Calculated properties

- cerium-doped Hf<sub>0.5</sub>Zr<sub>0.5</sub>O<sub>2</sub>, monoclinic P21/c polymorph, 12.5% cation-site doping, in-plane cell vectors of the polar phase's (001) plane scaled by -2% biaxial strain, own orientation of lowest energy, one special quasi-random Hf<sub>14</sub>Zr<sub>14</sub>Ce<sub>4</sub>O<sub>64</sub> cell: r2SCAN+rVV10 (remark: the monoclinic phase is strongly distorted) Ce effective coordination number 6.5, average bond distance of Ce to its bonded neighbors 2.245 Å, Hf effective coordination number 6.6, average bond distance of Hf to its bonded neighbors 2.115 Å, Zr effective coordination number 6.6, average bond distance of Zr to its bonded neighbors 2.129 Å
- antipolar orthorhombic (Pbca) HfO2 with Ce on 12.5% of the cation sites, with the dopants clustered on neighbouring sites, no external stress, supercell composition Hf<sub>28</sub>Ce<sub>4</sub>O<sub>64</sub>: r2SCAN+rVV10 Ce effective coordination number 6.8, average bond distance of Ce to its bonded neighbors 2.267 Å, Hf effective coordination number 6.8, average bond distance of Hf to its bonded neighbors 2.139 Å, O effective coordination number 3.4, average bond distance of O to its bonded neighbors 2.149 Å
- polar orthorhombic (Pca21) HfO2 with Ce on 6.25% of the cation sites, (111) film at -1% biaxial strain, one quasi-random Hf30Ce2O64 cell: r2SCAN+rVV10 Ce effective coordination number 6.7, average bond distance of Ce to its bonded neighbors 2.255 Å, Hf effective coordination number 6.8, average bond distance of Hf to its bonded neighbors 2.128 Å, O effective coordination number 3.4, average bond distance of O to its bonded neighbors 2.132 Å
- polar orthorhombic (Pca21) ZrO2 with Ce on 6.25% of the cation sites, (111) film at +3% biaxial strain, one quasi-random Zr30Ce2O64 cell: r2SCAN+rVV10 Ce effective coordination number 6.6, average bond distance of Ce to its bonded neighbors 2.278 Å, Zr effective coordination number 6.4, average bond distance of Zr to its bonded neighbors 2.153 Å, O effective coordination number 3.2, average bond distance of O to its bonded neighbors 2.161 Å